Calculated properties

At the PBEsol level, Ni2B (space group P-62m) shows a density of states within about 0.2 eV of the Fermi level of 0.652 states/eV per atom, a shear modulus (Hill average) of 81.12 GPa, a Young's modulus (Hill average) of 221.7 GPa, an elastic constant C11 of 356.8 GPa, an elastic constant C12 of 247.2 GPa and an elastic constant C13 of 246.4 GPa. At the r²SCAN level, HfNbN2 (space group P63/mmc) (remark: doubtful) shows a density of states within about 0.2 eV of the Fermi level of 0.488 states/eV per atom. At the PBEsol level, the Sc-Rh compound ScRh₃ (space group Pm3̄m) shows a density of states within about 0.2 eV of the Fermi level of 0.964 states/eV per atom, a mean Fermi velocity of 3.920 10⁵ m/s, a Drude plasma energy (mean over directions) of 5.974 eV and a resistivity times mean free path, ρλ (mean over directions) of 7.037 10⁻¹⁶ Ω m². According to PBEsol, Cu2GeS3 (space group Imm2) (-1.2% uniaxial strain along [001]) has a density of states within about 0.2 eV of the Fermi level of 0.102 states/eV per atom, an energy relative to the unstrained cell of 0.455 meV/atom and a uniaxial stress, positive in tension of -0.664 GPa. At the PBEsol+SOC level, iron cobalt nickel nitride (FeCo₂NiN) (space group P4/mmm) (at the lattice parameters of FeCo₂PdN) shows a density of states within about 0.2 eV of the Fermi level of 1.057 states/eV per atom, a largest spin moment on one atom of 2.620 μB and a largest orbital moment on one atom, in size of 0.068 μB. At the LDA level, aluminium diboride (space group P6/mmm) (+0.5% uniaxial deformation along [0001]) shows a density of states within about 0.2 eV of the Fermi level of 0.123 states/eV per atom, an energy relative to the unstrained cell of 0.319 meV/atom and a uniaxial stress, positive in tension of 2.423 GPa. According to r²SCAN, the Sc-Pt-Ag compound ScPtAg₂ (space group P4/mmm) (at p = 10 GPa) has a density of states within about 0.2 eV of the Fermi level of 0.607 states/eV per atom and a mean Fermi velocity of 4.681 10⁵ m/s. According to r2SCAN+SOC, CsCl-type FeV ((001) plane strained biaxially by -2%) (remark: doubtful) has a density of states within about 0.2 eV of the Fermi level of 0.896 states/eV per atom, a largest spin moment on one atom of 2.277 μB and a largest orbital moment on one atom, in size of 0.038 μB. As measured, unstrained FeV (CsCl type, ordered, Pm-3m) has an ordered moment of 1.14 μB (for Fe, approximate, derived from sublattice moments of 80% ordered sample). At the r²SCAN level, the Hf-Ni-Al compound Hf₂NiAl₃ (space group R3̄m) shows a density of states within about 0.2 eV of the Fermi level of 0.726 states/eV per atom. According to mBEEF, W₂MoGeC₄ (space group P3m1) has a density of states within about 0.2 eV of the Fermi level of 0.499 states/eV per atom. According to optPBE-vdW, the Y-Pd-Ga compound YPdGa₆ (space group P4/mmm) (remark: doubtful) has a density of states within about 0.2 eV of the Fermi level of 0.309 states/eV per atom. At the PBEsol level, Na₄In₂PSb (space group Amm2) (at the lattice parameters of Na₄Ag₂PSb) shows a density of states within about 0.2 eV of the Fermi level of 0.501 states/eV per atom. According to HSE06, indium gold antimonide (InAu₂Sb) (space group Pm) (remark: doubtful: it relaxed to a cell whose proportions differ from the given one's by over 8%) has a density of states within about 0.2 eV of the Fermi level of 0.324 states/eV per atom and a mean Fermi velocity of 10.24 10⁵ m/s. At the WC level, the Sr-La-Ag-Cu compound SrLaAgCu (space group F4̄3m) (at the lattice parameters of CaLaAgCu) shows a density of states within about 0.2 eV of the Fermi level of 0.737 states/eV per atom and a mean Fermi velocity of 4.174 10⁵ m/s. At the LDA level, VWMoRu (space group F-43m) shows a density of states within about 0.2 eV of the Fermi level of 0.957 states/eV per atom, a mean Fermi velocity of 3.435 10⁵ m/s, a shear modulus (Hill average) of 124.3 GPa, a Young's modulus (Hill average) of 328.1 GPa, an elastic constant C11 of 480.2 GPa and an elastic constant C12 of 213.5 GPa. At the r²SCAN level, WNbCSi (space group Pmm2) (at the lattice parameters of WMoCSi) shows a density of states within about 0.2 eV of the Fermi level of 0.543 states/eV per atom, a mean Fermi velocity of 3.697 10⁵ m/s, a Drude plasma energy (mean over directions) of 4.594 eV and a resistivity times mean free path, ρλ (mean over directions) of 11.06 10⁻¹⁶ Ω m². At the r²SCAN level, D022 VPd3 (space group I4/mmm) (+4.5% shear strain between [100] and [001]) shows a density of states within about 0.2 eV of the Fermi level of 0.819 states/eV per atom, a mean Fermi velocity of 3.310 10⁵ m/s, a spin polarisation near the Fermi level of 41.83 %, a largest spin moment on one atom of 1.455 μB, an energy relative to the unstrained cell of 10.48 meV/atom and a shear stress of 5.132 GPa. At the mBEEF level, the Hf-Ti-Cu compound HfTiCu (space group I4mm) (+3% uniaxial deformation along [100]) shows a density of states within about 0.2 eV of the Fermi level of 0.557 states/eV per atom, a mean Fermi velocity of 3.374 10⁵ m/s, an energy relative to the unstrained cell of 4.227 meV/atom and a uniaxial stress, positive in tension of 3.367 GPa. According to rMGGAC, Hf₄C₂SbTe (space group P6̄m2) has a density of states within about 0.2 eV of the Fermi level of 0.289 states/eV per atom. According to LDA, Sn₃SiGe₄ (space group Cm) (at p = 1.5 GPa) has a density of states within about 0.2 eV of the Fermi level of 0.072 states/eV per atom. At the rVV10 level, Sn₃S₃Se₂Te (space group P3m1) shows a density of states within about 0.2 eV of the Fermi level of 0.211 states/eV per atom, a shear modulus (Hill average) of 14.42 GPa, a Young's modulus (Hill average) of 37.88 GPa, an elastic constant C11 of 83.37 GPa, an elastic constant C12 of 33.90 GPa and an elastic constant C13 of 19.65 GPa. According to HSE12, barium nickel germanide (Ba₂NiGe) (space group R3m) has a density of states within about 0.2 eV of the Fermi level of 0.367 states/eV per atom and a mean Fermi velocity of 4.441 10⁵ m/s. At the HSE06 level, the Ba-Pt-Zn compound BaPt₄Zn (space group F4̄3m) shows a density of states within about 0.2 eV of the Fermi level of 0.417 states/eV per atom. According to r2SCAN+SOC, ZrTi3Si4 (space group Pm) has a density of states within about 0.2 eV of the Fermi level of 0.278 states/eV per atom. At the LDA level, the Ir-Pt-Al compound IrPtAl₄ (space group C2/m) shows a density of states within about 0.2 eV of the Fermi level of 0.260 states/eV per atom. At the PBEsol level, SrPt2ZnAl (space group I-4m2) shows a density of states within about 0.2 eV of the Fermi level of 0.407 states/eV per atom, a shear modulus (Hill average) of 25.73 GPa, a Young's modulus (Hill average) of 71.22 GPa, an elastic constant C11 of 125.0 GPa, an elastic constant C12 of 74.48 GPa and an elastic constant C13 of 98.16 GPa. At the r²SCAN level, Ta3Ga (space group Pm-3n) shows a density of states within about 0.2 eV of the Fermi level of 1.273 states/eV per atom. At the HSE06 level, NbRh2 (space group Cmcm) (on the lattice of WRh2) shows a density of states within about 0.2 eV of the Fermi level of 0.588 states/eV per atom. According to r2SCAN+SOC, Nb₃WCN₂ (space group Imm2) has a density of states within about 0.2 eV of the Fermi level of 0.342 states/eV per atom. At the LDA level, the Hf-Co compound Hf₂Co (space group I4/mcm) shows a density of states within about 0.2 eV of the Fermi level of 1.034 states/eV per atom. At the HSE03 level, the Hf-Ru-Co compound Hf₄RuCo (space group I422) shows a density of states within about 0.2 eV of the Fermi level of 0.688 states/eV per atom. According to AM05, ScPt2Ga (space group I-4m2) has a density of states within about 0.2 eV of the Fermi level of 0.337 states/eV per atom and a mean Fermi velocity of 6.262 10⁵ m/s.